Simulation summary

InGaZnO4 (R3m) with W on 4% of the Ga sites (4.9×10²⁰ cm⁻³) (crystal with Ga and Zn in separate layers, periodic array of neutral dopants, at the undoped r2SCAN lattice, site symmetry 3m, no spin-orbit coupling) was studied in TASK on r2SCAN geometries (remark: not checked against measurements; another form is close in energy, and other methods may prefer it), where its VBM shift upon doping, with host-core alignment equals -0.021 eV, its fraction of spectral weight preserved at the valence band edge equals 96 %, its tungsten character of the valence band edge equals 0.1 %, its exchange splitting of the valence band maximum (minority minus majority spin) equals 0.004 eV, its ΔE_C on doping (host-core aligned) equals -0.015 eV and its conduction-band-edge spectral weight after doping equals 99 %.
A C atom (bonded to 3 H and N; one of 4 alike) of intact adsorbed SiMe2(NMe2)2 on bare Cu2O(111) surface (coverage 0.81 per nm²) was studied in HSE06 ΔSCF on r2SCAN+rVV10 geometries (remark: not checked against measurements; another termination may be more stable; the surface is metastable, as it has a lower form), where its C 1s core-electron binding energy shift (ΔCEBE) from C with 3 H and one N as bonded neighbors in an isolated Me2Si(NMe2)2 molecule equals -0.09 eV.
Within r²SCAN, an O atom (bonded to 1 In and 2 Ga; 3.70 Å from the defect) at interstitial H (charge +1; as a hydroxyl; nearest metals Ga at 2.4 Å, Ga at 2.6 Å, In at 2.7 Å, Ga at 2.8 Å and Ga at 3.0 Å) in amorphous In-Ga-Zn-O (In:Ga:Zn = 2:3:1) (remark: such values missed their lab check; a learned potential made the glass) is found to have a NQCC C_Q for ¹⁷O of 4.27 MHz and an asymmetry parameter of the nuclear quadrupole interaction of 0.51.
Within r2SCAN+rVV10//rev-vdW-DF2, CO2* → CO* + O* on Al-terminated RuAl(100) with 11.2 CO nm⁻² preadsorbed (1.07 nm² cell) (remark: the same calculation in rev-vdW-DF2 missed its lab check on clean surfaces' barriers; the layer rearranges into a higher form than its reference, and a lower one may exist; it binds differently on the clean surface; the top lies below the separated reactants or products) is found to have a change in apparent activation energy relative to the clean surface, both measured from the gas phase of 1.15 eV.
Cr on Ge's site in rutile GeO2 (space group P42/mnm) (net spin 1 μB at charge +1 and 2 μB at charge 0) was studied in HISS (remark: a lower electronic state was found; such values missed their lab check), where its photoluminescence linewidth at 0 K for recombination of a conduction-band electron with the defect in charge state +1 equals 0.62 eV.
the third intermediate in the aqueous cleavage of the Mo-N bond of MoO2(OH)-NHMoO2OH (a cluster model of the oxidised surface of a nitride of Mo) by HO2⁻ (keeping its O-O bond) (3 further explicit waters, etchant at 1 mol/L, a path on which the metal first binds the new group; at this point: with the bond whole and a new group other than water on the metal) was studied in B3LYP-D4/C-PCM, where its internuclear distance of the scissile Mo–N bond to the leaving group equals 2.568 Å.
Within r2SCAN+rVV10//rev-vdW-DF2, SiH3CH3* → CH3* + SiH3* on Co/Si-terminated CoSi(100) with 13.7 Si/nm² preadsorbed (1.17 nm² cell) (remark: not checked against measurements; the slab's lower magnetic state isn't used) is found to have a reaction energy E_rxn, non-interacting separate adsorbates of -1.15 eV.
Au diffusion via vacancies in trinickel silicide (Ni3Si) (space group Pm-3m, No. 221) (on Ni's site, paired with a vacancy of Ni, rich limits set by the pure elements or spontaneous vacancies, ignoring other compounds) was studied in RPBE on r2SCAN geometries (remark: the same calculation in r2SCAN missed its lab check; an upper bound; diffusion in real samples may be far faster), where its activation energy of diffusion with equilibrium vacancies, Ni-rich equals 2.20 eV and its activation energy of diffusion with equilibrium vacancies, Si-rich equals 1.63 eV.
A Si atom (in C4H12NSi; bonded to 2 H and N, and to O of the surface) of the adsorbed product of the step O-H* + SiH2(NEt2)2 → O-SiH2(NEt2)* + HNEt2 on hydroxylated (-111) face of monoclinic-phase HfO2 bearing 2.3 terminal and 2.3 bridging OH groups per square nanometer (coverage 0.76 per nm²) was studied in HSE06 ΔSCF on r2SCAN+rVV10 geometries (remark: not checked against measurements; the product may have lower forms), where its core-electron binding-energy shift, Si 2p3/2, relative to Si bonded to 2 H and 2 N in SiH2(NEt2)2 gas equals 0.06 eV.
The point defect V_B[0] in niobium diboride (NbB2) (space group P6/mmm, No. 191) (removed B referred to the pure element) was studied in RPBE on rescaled r2SCAN geometries (remark: not checked against measurements; the real crystal is probably full of vacancies, unlike this ideal one), where its ΔE_f equals 0.21 eV.
Ti-substituted rutile GeO2 (P42/mnm) ([Ti] = 7.5×10²⁰ cm⁻³, 2.08% of Ge sites) (periodic array of neutral dopants, at the undoped r2SCAN lattice, no spin-orbit coupling) was studied in r²SCAN (remark: not checked against measurements), where its ratio of free-carrier concentration in the host bands to dopant concentration equals 0.00.
Within RPBE, a Zn adatom on Rh(111) (unreacted with the surface) (remark: the same calculation in r2SCAN+rVV10 missed its lab check) is found to have an atomic binding energy to the surface, referenced to the atom in vacuum (positive if bound) of 1.24 eV.
gaseous Ni(OH)(Me-amd) (name: (N,N'-dimethylacetamidinato)(hydroxo)nickel) was studied in G0W0@ωB97X-D3(BJ)//ωB97X-D3(BJ) (remark: not checked against measurements), where its binding energy of occupied level 1 counted down from the HOMO, degenerate levels counted once equals 8.0 eV, its binding energy of occupied level 2 counted down from the HOMO, degenerate levels counted once equals 9.1 eV, its binding energy of occupied level 3 counted down from the HOMO, degenerate levels counted once equals 10.0 eV, its binding energy of occupied level 4 counted down from the HOMO, degenerate levels counted once equals 10.1 eV, its binding energy of occupied level 5 counted down from the HOMO, degenerate levels counted once equals 10.2 eV and its binding energy of occupied level 6 counted down from the HOMO, degenerate levels counted once equals 10.3 eV.
Within ωB97M-V/SMD//B3LYP-D4, the aqueous oxidation of the Si-H bond of SiH2(NH2)-H (a cluster model of hydrogen-rich nitride or polysilazane) by peracetic acid (3 further explicit waters, etchant at 1 mol/L, multistep oxidation) (remark: this method missed its lab check; probably overstates the barrier, as another protonated group would leave first) is found to have a largest free energy barrier at 25 °C measured from the reactants or any preceding minimum of 67.6 kJ mol⁻¹, a log10 k (Eyring, per bond, k in s⁻¹, 25 °C, 1 M etchant) of 0.9 and a per-bond log_10(k_TST/L mol⁻¹ s⁻¹) at 25 °C in the dilute limit of 4.9.
Within r2SCAN + harmonic transition-state theory, diffusion of interstitial Cl in iridium oxide (IrO2) (space group P4_2/mnm, No. 136) (at rest Cl takes a site of O and pushes that atom out, in the fastest direction, along [001], under 1 bar each of HCl and H2, as if the solution stayed dilute and no compound formed) (remark: not checked against measurements; one saddle of the network is mostly a move of host atoms, with an assumed prefactor; an unconverged hop may be higher; a lower path may have been missed; reaching this path from the most stable site may cost more) is found to have a log₁₀ of the permeability Φ (atoms m⁻¹ s⁻¹) at 100 °C of -88.4, a log₁₀ of the permeability Φ (atoms m⁻¹ s⁻¹) at 400 °C of -41.5 and a log₁₀ of the permeability Φ (atoms m⁻¹ s⁻¹) at 800 °C of -19.7.
The point defect Zr_Zn in ordered Mg0.5Zn0.5Se (space group P-4m2, No. 115) (an ordered alloy) was studied in DD-RSH-CAM, where its maximum stable charge state equals 2 e and its lowest stable defect charge state equals 0.00 e.
Within HSE, oxygen vacancy near the a-HfO2/a-SiO2 interface (0.8 Å into the amorphous SiO2 from interface 1) (remark: one site in one model; a metastable level; a nearby site is lower; a lower state of another sort isn't counted; includes a wider rearrangement of the stack; an unsure charge correction; this method missed its lab check) is found to have a (-1/-2) charge transition level above the VBM of amorphous HfO2 of 4.10 eV.
O interstitial near the amorphous HfO2/amorphous Al2O3 interface (5.1 Å into the amorphous Al2O3 from interface 2, bonded to 2 O at charge +2, bonded to 3 Al at charge -2) was studied in r²SCAN (remark: one site in one model; the glass itself may hold the carrier; includes a wider rearrangement of the stack; the defect moves or rebonds away from this site; not converged with the cell's size; the same calculation in HSE06 missed its lab check), where its (0/-2) charge transition level above the VBM of amorphous HfO2 equals 0.48 eV.
The point defect Pb_Cd in zinc-blende cadmium telluride (net spin 1 μB at charge +1 and 0 μB at charge 0) was studied in HISS (remark: this method missed its lab check), where its E(0/+1) - E_VBM equals 0.58 eV and its E_CBM - E(0/+1) equals 1.27 eV.
NH2 on the bare Si(111) (2×2) adatom–rest-atom surface (coverage 0.65 per nm², intact) was studied in r2SCAN+rVV10 (remark: the gap nearly closes, so it's sensitive to the cell and method; some Bader basins are ill defined), where its Bader charge on the adsorbate (net, positive for electron loss) equals -0.78 e.
Within GGA-PBEsol, the band of the C-H stretch of CH3 bonded to Si (the higher in wavenumber of 2 such; one mode per cell) at the reacting site after the step SiMe3Cl → SiMe3* + Cl* on clean α-Al2O3(0001) surface (1.4 nm² cell) (remark: such values missed their lab check in r2SCAN+rVV10; other bonds also changed, which the equation doesn't show; the product may have lower forms) is found to have a ν̃_harm of 2966 cm⁻¹.
the gas-phase EI fragmentation pathway Nb(SiH3)F4 + e⁻ → Nb(SiH3)F3 + F⁺ + 2e⁻ was studied in CCSD(T)//ωB97X-D3(BJ) (remark: not checked against measurements), where its thermodynamic energy threshold E_thr at 0 K equals 22.60 eV.
The point defect Nb_Al in ordered AlSb0.5As0.5 (space group P-4m2, No. 115) (an ordered alloy) was studied in DD-RSH-CAM (remark: spin-orbit coupling matters here, and is left out; less sure for a partly filled d or f shell), where its E(0/+1) - E_VBM equals 0.27 eV and its E_CBM - E(0/+1) equals 1.15 eV.
Within ωB97M-V//ωB97X-D3(BJ), the reactant complex of the gas-phase reaction Hf(MeCp)2(CH3)2 + SiF(OH)(OSiH3)2 → Hf(OSiF(OSiH3)2)(MeCp)2(CH3) + CH4 (singlet; second reactant: a molecular model of a silanol beside a fluoride; surface modeled: silica) (remark: not checked against measurements) is found to have a 298 K enthalpy referenced to the isolated reactants of -29.9 kJ mol⁻¹.